Formula; Symmetry; System; Method; Mean outward NN displacement Δr around the defect [angstrom]; Largest host-atom relaxation distance [angstrom]
GeSi9; Cm; neutral vacancy on the Si sublattice (VSi) (site 5 of 9), supercell of 30 atoms; r²SCAN; -0.158; 0.264
manganese diboride (MnB2); P6/mmm; neutral vacancy on the B sublattice (VB), supercell of 24 atoms; GGA-PBEsol; -0.056; 0.056
Ta2W; P4/mmm; neutral W-on-Ta antisite defect (WTa) (next to 8 Ta), supercell of 24 atoms; r²SCAN; -0.030; 0.032
iron palladium (FePd); P6_3/mmc; neutral vacancy on the Pd sublattice (VPd), supercell of 36 atoms; GGA-PBEsol; -0.049; 0.055
Ga5PAs2Sb2; Cm; neutral vacancy on the Ga sublattice (VGa) (site 2 of 5), supercell of 30 atoms; GGA-PBEsol; -0.487; 2.020
ScInN2; C2/m; neutral Sc-on-In antisite defect (ScIn), supercell of 32 atoms; GGA-PBEsol; -0.052; 0.083
Mg2InAl3O8; R-3m; neutral In-on-Al antisite defect (InAl), supercell of 28 atoms; GGA-PBEsol; 0.167; 0.197
CuMnSb; I-4m2; neutral Mn-on-Sb antisite, 24-atom cell; GGA-PBEsol; -0.029; 0.122
WMoSSe3; P3m1; neutral W-on-Mo antisite defect (WMo), supercell of 24 atoms; PBE+D3(BJ); 0.001; 0.006
TaW2N3; P31c; neutral vacancy on the Ta sublattice (VTa), supercell of 36 atoms; GGA-PBE; 0.049; 0.122
CdZn3S4; P3m1; neutral vacancy on the Zn sublattice (VZn) (site 2 of 3), supercell of 32 atoms; GGA-PBEsol; -0.075; 0.234
TaNbP2; Cm; neutral Ta vacancy (site 3 of 3), 36-atom cell; r²SCAN; -0.025; 0.077